Crystal, Space group, Theory, Result
KCu2IBr2, "P2_1/m, monoclinic", r²SCAN+rVV10, nearest neighbours (Cu–Br) 2.48 Å; nearest neighbours (Cu–I) 2.65 Å; nearest neighbours (K–Br) 3.26 Å
LaPdPt, "Imma, orthorhombic", r2SCAN, reflectance (450 nm) 51 %; reflectance (550 nm) 50 %; reflectance (633 nm) 57 %; reflectance (650 nm) 57 %
CaGe2VO6, C2/c, r²SCAN+U, energy of formation -2.35 eV per atom
iron germanium telluride, "P6_3/mmc, hexagonal", r²SCAN+rVV10, mean Bader charge (Fe) 0.30 e; mean Bader charge (Ge) -0.17 e; mean Bader charge (Te) -0.37 e